r²SCAN run on Ag2CuIn2 [C2/m], +3% biaxial strain in the (010) plane, other dimensions held finished: ⟨dNN⟩ = 2.738 Å, shortest bond length from Cu to its first coordination sphere = 2.723 Å, maximum distance from Cu to its first-shell neighbors = 2.760 Å
r²SCAN run on ordered Si2.5Ge1.5C [R3m], +2.25% shear strain between [11-20] and [1-100] finished: ⟨dNN⟩ = 2.096 Å, shortest bond length from C to its first coordination sphere = 1.901 Å, maximum distance from C to its first-shell neighbors = 2.171 Å
r²SCAN run on Cs3InBr6 [Fm-3m], on the lattice of Cs3BiBr6 finished: ⟨dNN⟩ = 3.131 Å, ⟨dNN⟩ (In site, 6-fold coordination) = 2.710 Å
r2SCAN+D3(BJ) run on HfTaS2Se2 [C2/m], -2.25% biaxial strain in the (100) plane, other dimensions held finished: ⟨dNN⟩ = 2.513 Å, shortest bond length from S to its first coordination sphere = 2.469 Å, maximum distance from S to its first-shell neighbors = 2.508 Å
r²SCAN run on In2TeS [Ima2], +2.4% biaxial strain in the (001) plane, other dimensions held finished: ⟨dNN⟩ = 2.820 Å, shortest bond length from In to its first coordination sphere = 2.514 Å, maximum distance from In to its first-shell neighbors = 4.368 Å
r²SCAN run on ordered Hf0.5Zr0.5CoZn [Amm2], +4.5% shear strain between [010] and [100] finished: ⟨dNN⟩ = 2.530 Å, shortest bond length from Zr to its first coordination sphere = 2.641 Å, maximum distance from Zr to its first-shell neighbors = 3.380 Å
r²SCAN run on SrW2O6 [P-31m], on the lattice of CaW2O6 finished: ⟨dNN⟩ = 2.012 Å, ⟨dNN⟩ (Sr site, 6-fold coordination) = 2.395 Å
GGA-PBEsol run on IrCo2 [P-3m1], +2.4% biaxial strain in the (0001) plane, other dimensions held finished: ⟨dNN⟩ = 2.506 Å, shortest bond length from Ir to its first coordination sphere = 2.607 Å, maximum distance from Ir to its first-shell neighbors = 2.660 Å
r2SCAN+rVV10 run on Mo2TiSe3Te3 [Cm], on the lattice of Hf2TiSe3Te3 finished: ⟨dNN⟩ = 2.592 Å, ⟨dNN⟩ (Mo site, 6-fold coordination) = 2.700 Å
HSE run on CuGaSnSe4 [I-4], +2% biaxial strain in the (001) plane, other dimensions held finished: ⟨dNN⟩ = 2.464 Å, shortest bond length from Cu to its first coordination sphere = 2.484 Å, maximum distance from Cu to its first-shell neighbors = 2.484 Å
r²SCAN run on AuCuIn2Bi4 [P3m1], +1% biaxial strain in the (0001) plane, other dimensions held finished: ⟨dNN⟩ = 2.939 Å, shortest bond length from In to its first coordination sphere = 2.917 Å, maximum distance from In to its first-shell neighbors = 3.491 Å
r²SCAN run on La2FeGaC [P4/mmm], on the lattice of Sc2FeGaC finished: ⟨dNN⟩ = 2.212 Å, ⟨dNN⟩ (La site, 2-fold coordination) = 2.266 Å
r2SCAN+rVV10 run on WTe3 [Cmcm], +3.6% shear strain between [001] and [100] finished: ⟨dNN⟩ = 2.786 Å, shortest bond length from W to its first coordination sphere = 2.760 Å, maximum distance from W to its first-shell neighbors = 2.879 Å
r²SCAN run on B2Sc3N4P [I-4m2], on the lattice of B2Al3N4P finished: ⟨dNN⟩ = 1.810 Å, ⟨dNN⟩ (Sc site, 4-fold coordination) = 1.942 Å
GGA-PBEsol run on MnNi6In [P4/mmm], on the lattice of MnPd6In finished: ⟨dNN⟩ = 2.673 Å, ⟨dNN⟩ (Ni site, 12-fold coordination) = 2.766 Å
r²SCAN run on V5Ir4Pd [P4/mmm], on the lattice of Nb5Ir4Pd finished: ⟨dNN⟩ = 2.762 Å, ⟨dNN⟩ (V site, 12-fold coordination) = 2.826 Å
HSE06+D3 run on CI2Se4 [Pna21], on the lattice of CBr2Se4 finished: ⟨dNN⟩ = 2.173 Å, average I-site bond length (first coordination sphere) = 2.745 Å
GGA-PBEsol run on Zr2MoCoIr2Si3 [Amm2], on the lattice of Ti2MoCoIr2Si3 finished: ⟨dNN⟩ = 2.413 Å, ⟨dNN⟩ (Zr site, 15-fold coordination) = 2.887 Å
rev-vdW-DF2 run on SbNSe [P21/c], +2% biaxial strain in the (001) plane, other dimensions held finished: ⟨dNN⟩ = 2.095 Å, shortest bond length from N to its first coordination sphere = 1.112 Å, maximum distance from N to its first-shell neighbors = 1.112 Å
r²SCAN run on NiTi [P-3], +2% biaxial strain in the (0001) plane, other dimensions held finished: ⟨dNN⟩ = 2.490 Å, shortest bond length from Ni to its first coordination sphere = 2.402 Å, maximum distance from Ni to its first-shell neighbors = 3.084 Å
r²SCAN run on Sc6AlSn [P4/mmm], +4.5% shear strain between [001] and [100] finished: ⟨dNN⟩ = 3.068 Å, shortest bond length from Al to its first coordination sphere = 3.047 Å, maximum distance from Al to its first-shell neighbors = 3.186 Å
GGA-PBEsol run on ZnTlGaSe2Te2 [C2], on the lattice of ZnInGaSe2Te2 finished: ⟨dNN⟩ = 2.526 Å, ⟨dNN⟩ (Tl site, 4-fold coordination) = 2.763 Å
GGA-PBEsol run on Ta2Ag [Fmmm], on the lattice of Ta2Zn finished: ⟨dNN⟩ = 2.781 Å, ⟨dNN⟩ (Ag site, 12-fold coordination) = 2.882 Å
r²SCAN run on LaIrSbO6 [P312], -4.5% biaxial strain in the (0001) plane, other dimensions held finished: ⟨dNN⟩ = 2.006 Å, shortest bond length from Sb to its first coordination sphere = 1.960 Å, maximum distance from Sb to its first-shell neighbors = 1.960 Å